Simulation summary

* Ba$_{3}$NiO$_{4}$ (R-3c, No. 167), substitutional selenium on the nickel site, 1 out of 4: PBEsol (remark: doubtful) calculated maximum gap around the Fermi energy 1.018 eV
* MgLaPd$_{2}$Ge$_{2}$ (P-3m1, No. 164): SevenNet-l3i5 (machine-learned potential) bulk modulus K 89 GPa
* Co2PtCu4Al3 (P3m1), neutral Cu-on-Co antisite (11-fold site), 30-atom cell: TM D(E) averaged from about 0.4 eV below to about 0.4 eV above E$_{F}$ 0.568 states/eV per atom, spin polarization ratio near the Fermi energy -30.81 %, cell spin magnetic moment 6.886 μB, maximum atom-resolved spin moment 1.539 μB
* Y$_{2}$Ni$_{3}$ (Cmce, No. 64), (1 1 0) face, 6.6 Å thick film: LDA D(E) averaged from about 0.2 eV below to about 0.2 eV above E$_{F}$ 0.771 states/eV per atom
* In$_{2}$Al$_{2}$N$_{3}$As (Pm, No. 6): HSE06 D(E) averaged from about 0.4 eV below to about 0.4 eV above E$_{F}$ 0.073 states/eV per atom
* Ca$_{2}$GaAl$_{2}$ (C2/m, No. 12), (0 1 0) face, 6.7 Å thick film: r2SCAN+SOC (remark: doubtful: it includes the strain energy of another functional's geometry) surface formation energy 0.94 J/m^2
* tetragonal calcium titanium oxide: HSE06 (remark: doubtful) effective mass of electrons 0.77 m_0
* Y$_{2}$LuScO$_{6}$ (P2$_{1}$/c, No. 14), (0 1 0) face, 10.9 Å thick film: HISS ionization potential (IP) 6.95 eV
* Ba5Sr4 (I4/mmm), (100) surface, 14.3 Å film: HSE06 (remark: doubtful: it includes the strain energy of another functional's geometry) surface formation energy 0.31 J/m^2
* AgH$_{2}$SO$_{5}$ (P-1, No. 2), neutral hydrogen vacancy defect (site 1 of 2), 36-atom cell, μ$_{i}$ = μ$_{i}$(pure element): PBEsol defect formation enthalpy ΔH$_{f}$ 2.34 eV
* ScPt$_{2}$Zn (P4/mmm, No. 123), (1 1 0) face, 9.3 Å thick film: HSEsol work function Φ 4.40 eV
* SnGe (Cm, No. 8), substitutional phosphorus on the germanium site (next to 2 Ge and 2 Sn), 1 out of 18: LDA D(E) averaged from about 0.4 eV below to about 0.4 eV above E$_{F}$ 0.139 states/eV per atom